{"compound": "monoclinic Al1 Co1 Cs4 Cu4 F24 Mg1", "space_group": "P2/m", "method": "r²SCAN+U", "heat of formation [eV per atom]": -2.48}
{"compound": "monoclinic O6 Ta1 Ti2", "space_group": "C2/m", "method": "r²SCAN+U", "heat of formation [eV per atom]": -3.21}
{"compound": "triclinic Fe23 O25", "space_group": "P-1", "method": "r²SCAN+U", "heat of formation [eV per atom]": -1.46}
{"compound": "orthorhombic Bi2Te3 (bismuth telluride)", "space_group": "Immm", "method": "r²SCAN+rVV10", "heat of formation [eV per atom]": -0.17, "measured": "Bi2Te3 (R-3m): formation enthalpy = -77.4 kJ/mol (298 K)"}
{"compound": "triclinic B15 Be1 Fe8", "space_group": "P1", "method": "r²SCAN", "heat of formation [eV per atom]": -0.10}
{"compound": "CrHf3N5", "space_group": "C2/m", "method": "r²SCAN", "heat of formation [eV per atom]": -1.64}
{"compound": "monoclinic Hf1 S5 Sn1 Sr1", "space_group": "C2/c", "method": "r²SCAN", "heat of formation [eV per atom]": -1.44}
{"compound": "tetragonal Al1 In1 Mn2 Ti4", "space_group": "P-4m2", "method": "r²SCAN", "heat of formation [eV per atom]": -0.31}
{"compound": "monoclinic Co1 Mn2 Si3", "space_group": "P21", "method": "r²SCAN", "heat of formation [eV per atom]": -0.37}
{"compound": "hexagonal Ge1 Mn3 Nb3 Si1 Zn1", "space_group": "P-6", "method": "r²SCAN", "heat of formation [eV per atom]": -0.37}
{"compound": "rhombohedral Co1 Mn1 S2", "space_group": "R3m", "method": "r²SCAN", "heat of formation [eV per atom]": -0.79}
{"compound": "hexagonal Cl3 Lu1 Rb1", "space_group": "P63/mmc", "method": "HSEsol", "heat of formation [eV per atom]": -2.01}
{"compound": "monoclinic Mg1 O6 Sm2 Sn1", "space_group": "P21/c", "method": "r²SCAN", "heat of formation [eV per atom]": -3.07}
{"compound": "ZnAlPO", "space_group": "C2/c", "method": "r²SCAN+rVV10", "heat of formation [eV per atom]": -1.56}
{"compound": "monoclinic Fe3 Se5 Ta1", "space_group": "C2/m", "method": "r²SCAN+rVV10", "heat of formation [eV per atom]": -0.46}
{"compound": "triclinic Cr1 F2 Mn1 O1", "space_group": "P1", "method": "r²SCAN+U", "heat of formation [eV per atom]": -2.50}
{"compound": "tetragonal Fe2 Ru4 Ti1 V1", "space_group": "P4/mmm", "method": "r²SCAN", "heat of formation [eV per atom]": -0.30}
{"compound": "YAu3S3", "space_group": "R-3", "method": "r²SCAN+rVV10", "heat of formation [eV per atom]": -0.71}
{"compound": "monoclinic O4 Sc3", "space_group": "C2/m", "method": "r²SCAN", "heat of formation [eV per atom]": -3.59}
{"compound": "CuGaAlPN4", "space_group": "I-4", "method": "r²SCAN", "heat of formation [eV per atom]": -0.70}
{"compound": "orthorhombic Cr2 Ni1 Rb2 Te4", "space_group": "Fmmm", "method": "r²SCAN+rVV10", "heat of formation [eV per atom]": -0.59}
{"compound": "rhombohedral Ca1 Hf1 Se6 Y2", "space_group": "R3", "method": "r²SCAN", "heat of formation [eV per atom]": -1.97}
{"compound": "Sr3GaO2", "space_group": "Cmcm", "method": "r²SCAN", "heat of formation [eV per atom]": -1.99}
{"compound": "orthorhombic Ga1 O4 Os1", "space_group": "Cmmm", "method": "r²SCAN", "heat of formation [eV per atom]": -1.46}
{"compound": "trigonal Mn1 Te2 Ti1", "space_group": "P-3m1", "method": "r²SCAN", "heat of formation [eV per atom]": -0.66}
{"compound": "AgAuCF6", "space_group": "P-1", "method": "r²SCAN+rVV10", "heat of formation [eV per atom]": -1.54}
{"compound": "orthorhombic HBO2 (metaboric acid)", "space_group": "Pna21", "method": "r²SCAN+rVV10", "heat of formation [eV per atom]": -1.99, "measured": "HBO2 (orthorhombic, Pnma): formation enthalpy = -788.76 kJ/mol, or -2.0437 eV/atom (298 K)"}
{"compound": "triclinic Al5 Ca2 F19", "space_group": "P-1", "system": "spin polarisation off", "method": "r²SCAN", "heat of formation [eV per atom]": -3.93}
{"compound": "orthorhombic Ni2B (dinickel boride)", "space_group": "Fddd", "method": "r²SCAN", "heat of formation [eV per atom]": -0.26, "measured": "Ni2B (tetragonal, I4/mcm): formation enthalpy = -63.8 kJ/mol (298 K)"}
{"compound": "trigonal Tl2Se (thallium(I) selenide)", "space_group": "P31m", "method": "HSE06+D3", "heat of formation [eV per atom]": -0.36, "measured": "Tl2Se (phase not stated): formation enthalpy = -94.1 kJ/mol, or -0.325 eV/atom (298.15 K)"}
{"compound": "monoclinic B1 N5 Sc4", "space_group": "P21", "method": "r²SCAN", "heat of formation [eV per atom]": -1.98}
{"compound": "trigonal Sc2 W1", "space_group": "P-3", "method": "r²SCAN", "heat of formation [eV per atom]": 0.09}